monoclinic HfO2 in P21/c, Sr on Hf's site next to interstitial H, charge 0, spin 1/2, about C1 symmetry, nucleus: Hf with 7 O at 2.02 to 2.44 Å, 2.03 Å from the atom with the most spin by HSE (remark: this charge is never the stable one; the isotropic part lacks core polarization) -> isotropic hyperfine coupling constant of ¹⁷⁷Hf -24.3 MHz, ¹⁷⁷Hf anisotropic hyperfine parameter b (A∥ = a + 2b) -0.92 MHz
ordered Hf₀.₅Zr₀.₅O₂ in Pc, Al(Hf)-Y(Zr) pair, polar orthorhombic phase, Hf and Zr in alternate (001) planes, charge -1, spin 1/2, about C1 symmetry, nucleus: Hf with 7 O at 2.02 to 2.37 Å, 2.37 Å from the atom with the most spin by DD-PBE0 on HSE06 geometries (remark: this charge is never the stable one; the isotropic part lacks core polarization) -> isotropic hyperfine coupling constant of ¹⁷⁷Hf -11.9 MHz, ¹⁷⁷Hf anisotropic hyperfine parameter b (A∥ = a + 2b) -0.34 MHz